With LAK on r2SCAN geometries, we obtain for a Zn atom (bonded to 3 O and 1 H; to 4 O without the defect; 1.93 Å from the defect) at an O vacancy holding one H (charge -1; as H on metal; the missing O was bonded to 1 Ga and 2 Zn; nearest metals Ga at 1.8 Å, Zn at 1.9 Å, Zn at 2.5 Å, Ga at 2.9 Å and Zn at 3.4 Å) in a-InGaZnO (In:Ga:Zn = 1:3:6) (remark: such values missed their lab check; a learned potential made the glass; it may ionize in a larger cell; metals trap two of the electrons, and in HSE06 such forms are almost never as stable as charge +1) a quadrupole coupling C_Q of ⁶⁷Zn of 31.0 MHz.

With HSE06 on r2SCAN geometries, we obtain for a Zn atom (bonded to 4 O; to 5 O without the defect; 3.19 Å from the defect) at interstitial H (charge -1; as a hydroxyl; nearest metals Zn at 2.4 Å, Zn at 2.4 Å, Zn at 2.5 Å, Zn at 2.6 Å and Zn at 2.6 Å) in amorphous In-Zn-O with In:Zn = 1:5 (remark: such values missed their lab check; a learned potential made the glass; it may ionize in a larger cell; metals trap two of the electrons, and in HSE06 such forms are almost never as stable as charge +1; includes a lasting rearrangement of the glass) a quadrupole coupling C_Q of ⁶⁷Zn of -18.1 MHz.

With LAK on r2SCAN geometries, we obtain for a Zn atom (bonded to 4 O; 3.04 Å from the defect) at an O vacancy holding two H (charge 0; as two H on metals; the missing O was bonded to 1 In and 3 Zn; nearest metals Zn at 1.8 Å, In at 1.8 Å, Zn at 2.2 Å, Zn at 2.7 Å and In at 3.2 Å) in amorphous In-Zn oxide (In:Zn = 1:2) (remark: such values missed their lab check; a learned potential made the glass) a quadrupole coupling C_Q of ⁶⁷Zn of 23.8 MHz.

Calculations on a Zn atom (bonded to 4 O; 3.73 Å from the defect) at an O vacancy (charge 0; the missing O was bonded to 2 In and 2 Zn; nearest metals In at 1.8 Å, In at 1.9 Å, Zn at 2.0 Å, Zn at 2.6 Å and Ga at 3.7 Å) in a-InGaZnO (In:Ga:Zn = 5:1:6) with LAK on r2SCAN geometries (remark: such values missed their lab check; a learned potential made the glass) yield a quadrupole coupling C_Q of ⁶⁷Zn of 18.5 MHz.

Calculations on a Zn atom (bonded to 4 O; 3.10 Å from the defect) at an O vacancy with one H 2.3 Å away (charge -1; as H on metal; the missing O was bonded to 2 Ga and 1 Zn; the metals nearest to the vacant site are Ga at 1.6 Å, Ga at 1.8 Å, Zn at 2.5 Å, Zn at 2.9 Å and Zn at 3.3 Å) in amorphous Ga-Zn oxide (Ga:Zn = 1:5) with DFT (r2SCAN) (remark: such values missed their lab check; a learned potential made the glass; metals trap two of the electrons, and in HSE06 such forms are almost never as stable as charge +1) yield a quadrupole coupling C_Q of ⁶⁷Zn of -7.8 MHz and a field-gradient asymmetry η of 0.89.

With LAK on r2SCAN geometries, we obtain for a Zn atom (bonded to 4 O; 2.64 Å from the defect) at an O vacancy (charge 0; the missing O was bonded to 2 In and 1 Zn; nearest metals In at 2.0 Å, In at 2.1 Å, Zn at 2.6 Å, Zn at 2.8 Å and Zn at 3.4 Å) in amorphous In-Zn-O with In:Zn = 1:3 (remark: such values missed their lab check; a learned potential made the glass; it may ionize in a larger cell) a quadrupole coupling C_Q of ⁶⁷Zn of 32.8 MHz.

With DFT (r2SCAN), we obtain for a Zn atom (neighbours O at 1.88, 1.90, 1.94 and 2.20 Å; nearest metal Ga at 2.83 Å; 3.06 Å from the defect) at interstitial H (charge +1; as a hydroxyl; nearest metals Ga at 2.4 Å, Ga at 2.8 Å, Ga at 2.8 Å, Zn at 2.8 Å and Ga at 2.9 Å) in a-InGaZnO (In:Ga:Zn = 1:2:1) (remark: such values missed their lab check; a learned potential made the glass; includes a lasting rearrangement of the glass) a quadrupole coupling C_Q of ⁶⁷Zn of 37.6 MHz and a field-gradient asymmetry η of 0.62.

With HSE06 on r2SCAN geometries, we obtain for a Zn atom (bonded to 5 O; 2.53 Å from the defect) at interstitial H (charge +1; as a hydroxyl; nearest metals Zn at 2.4 Å, In at 2.5 Å, Zn at 2.5 Å, In at 2.6 Å and Zn at 2.7 Å) in a-InGaZnO (In:Ga:Zn = 1:1:4) (remark: such values missed their lab check; a learned potential made the glass; includes a lasting rearrangement of the glass) a quadrupole coupling C_Q of ⁶⁷Zn of -24.7 MHz.

With LAK on r2SCAN geometries, we obtain for a Zn atom (bonded to 4 O; 2.46 Å from the defect) at interstitial H (charge +1; as a hydroxyl; nearest metals Ga at 2.4 Å, Ga at 2.4 Å, Zn at 2.5 Å, Zn at 2.6 Å and Zn at 2.9 Å) in amorphous Ga-Zn-O with Ga:Zn = 1:1 (remark: such values missed their lab check; a learned potential made the glass) a quadrupole coupling C_Q of ⁶⁷Zn of -24.7 MHz.

Calculations on a Zn atom (bonded to 4 O and 1 H; to 5 O without the defect; 2.15 Å from the defect) at an O vacancy holding one H (charge -1; as H on metal; the missing O was bonded to 1 In and 3 Zn; nearest metals Zn at 2.0 Å, Zn at 2.2 Å, In at 2.2 Å, Zn at 2.4 Å and Zn at 3.2 Å) in amorphous In-Ga-Zn oxide (In:Ga:Zn = 2:1:3) with LAK on r2SCAN geometries (remark: such values missed their lab check; a learned potential made the glass; it may ionize in a larger cell; metals trap two of the electrons, and in HSE06 such forms are almost never as stable as charge +1) yield a quadrupole coupling C_Q of ⁶⁷Zn of -25.6 MHz.

With LAK on r2SCAN geometries, we obtain for a Zn atom (bonded to 4 O at 1.98 to 2.01 Å) in a-InGaZnO (In:Ga:Zn = 1:3:2) (defect-free, quenched sample 8) (remark: such values missed their lab check; a learned potential made the glass) a quadrupole coupling C_Q of ⁶⁷Zn of -13.0 MHz.

With LAK on r2SCAN geometries, we obtain for a Zn atom (bonded to 5 O; to 4 O without the defect; 3.81 Å from the defect) at an O vacancy holding one H (charge -1; as H on metal; the missing O was bonded to 2 Ga and 1 Zn; nearest metals Ga at 1.8 Å, Ga at 1.9 Å, Ga at 3.1 Å, Ga at 3.1 Å and Zn at 3.3 Å) in amorphous Ga-Zn-O with Ga:Zn = 2:1 (remark: such values missed their lab check; a learned potential made the glass; metals trap two of the electrons) a quadrupole coupling C_Q of ⁶⁷Zn of -28.6 MHz.

With DFT (r2SCAN), we obtain for a Zn atom (with a share of the trapped electrons; neighbours O at 1.96, 1.99 and 2.04 Å; nearest metal Ga at 2.39 Å; 4.61 Å from the defect) at an O vacancy holding one H (charge -1; as H on metal; the missing O was bonded to 1 In, 1 Ga and 2 Zn; nearest metals Zn at 1.9 Å, Zn at 2.0 Å, Ga at 2.2 Å, In at 2.2 Å and Ga at 3.4 Å) in amorphous In-Ga-Zn oxide (In:Ga:Zn = 1:4:1) (remark: such values missed their lab check; a learned potential made the glass; metals trap two of the electrons, and in HSE06 such forms are almost never as stable as charge +1; includes a lasting rearrangement of the glass) a quadrupole coupling C_Q of ⁶⁷Zn of 12.1 MHz and a field-gradient asymmetry η of 0.39.

Calculations on a Zn atom (bonded to 4 O at 1.95 to 2.11 Å) in amorphous Ga-Zn-O with Ga:Zn = 1:2 (defect-free, quenched sample 5) with r2SCAN with semicore states (remark: such values missed their lab check; a learned potential made the glass) yield a quadrupole coupling C_Q of ⁶⁷Zn of 21.0 MHz.

With DFT (r2SCAN), we obtain for a Zn atom (bonded to 4 O; 2.66 Å from the defect) at an O vacancy (charge +2; the missing O was bonded to 1 In, 1 Ga and 1 Zn; nearest metals Zn at 2.7 Å, Zn at 2.7 Å, Ga at 2.8 Å, In at 3.1 Å and Ga at 3.6 Å) in a-InGaZnO (In:Ga:Zn = 2:1:2) (remark: such values missed their lab check; a learned potential made the glass; includes a lasting rearrangement of the glass) a quadrupole coupling C_Q of ⁶⁷Zn of 46.9 MHz and a field-gradient asymmetry η of 0.37.

Calculations on a Zn atom (bonded to 4 O; 3.02 Å from the defect) at an O vacancy (charge +2; the missing O was bonded to 3 In; nearest metals In at 2.1 Å, In at 2.5 Å, In at 2.8 Å, Zn at 3.0 Å and Zn at 3.3 Å) in amorphous In-Zn-O with In:Zn = 2:1 with HSE06 on r2SCAN geometries (remark: such values missed their lab check; a learned potential made the glass; includes a lasting rearrangement of the glass) yield a quadrupole coupling C_Q of ⁶⁷Zn of 32.0 MHz.

Calculations on a Zn atom (bonded to 4 O; 3.50 Å from the defect) at interstitial H (charge -1; as H on metal; nearest metals Ga at 1.7 Å, Zn at 1.7 Å, Zn at 2.7 Å, Ga at 3.3 Å and Ga at 3.3 Å) in am-InGaZnO4 with HSE06 on r2SCAN geometries (remark: such values missed their lab check; a learned potential made the glass; usually not the lowest form at this charge; includes a lasting rearrangement of the glass) yield a quadrupole coupling C_Q of ⁶⁷Zn of 31.8 MHz.

Calculations on a Zn atom (bonded to 4 O; 2.48 Å from the defect) at interstitial H (charge -1; as H on metal; nearest metals Zn at 1.7 Å, In at 1.9 Å, Zn at 2.5 Å, Ga at 2.9 Å and In at 3.2 Å) in a-InGaZnO (In:Ga:Zn = 5:1:3) with LAK on r2SCAN geometries (remark: such values missed their lab check; a learned potential made the glass; usually not the lowest form at this charge) yield a quadrupole coupling C_Q of ⁶⁷Zn of -24.0 MHz.

With LAK on r2SCAN geometries, we obtain for a Zn atom (bonded to 4 O; 2.54 Å from the defect) at interstitial H (charge +1; as a hydroxyl; nearest metals Ga at 2.4 Å, Zn at 2.5 Å, Ga at 2.7 Å, Zn at 2.8 Å and In at 2.9 Å) in a-InGaZnO (In:Ga:Zn = 1:1:2) (remark: such values missed their lab check; a learned potential made the glass) a quadrupole coupling C_Q of ⁶⁷Zn of 19.2 MHz.

With LAK on r2SCAN geometries, we obtain for a Zn atom (bonded to 4 O at 1.88 to 2.19 Å) in amorphous Ga-Zn-O with Ga:Zn = 5:1 (defect-free, quenched sample 8) (remark: such values missed their lab check; a learned potential made the glass) a quadrupole coupling C_Q of ⁶⁷Zn of 32.4 MHz.

Calculations on a Zn atom (bonded to 6 O; 3.72 Å from the defect) at an O vacancy with one H 2.2 Å away (charge -1; as H on metal; the missing O was bonded to 1 In and 2 Ga; the metals nearest to the vacant site are Ga at 1.0 Å, Ga at 1.8 Å, In at 2.7 Å, In at 3.0 Å and Zn at 3.4 Å) in a-InGaZnO (In:Ga:Zn = 2:1:1) with LAK on r2SCAN geometries (remark: such values missed their lab check; a learned potential made the glass; metals trap two of the electrons, and in HSE06 such forms are almost never as stable as charge +1) yield a quadrupole coupling C_Q of ⁶⁷Zn of 14.7 MHz.

With HSE06 on r2SCAN geometries, we obtain for a Zn atom (bonded to 3 O; to 4 O without the defect; 2.48 Å from the defect) at an O vacancy holding two H (charge +2; as one H on metal and a hydroxyl; the missing O was bonded to 3 In and 1 Zn; nearest metals In at 2.1 Å, In at 2.2 Å, Zn at 2.7 Å, In at 2.7 Å and Zn at 2.9 Å) in a-InGaZnO (In:Ga:Zn = 3:1:1) (remark: such values missed their lab check; a learned potential made the glass) a quadrupole coupling C_Q of ⁶⁷Zn of 46.3 MHz.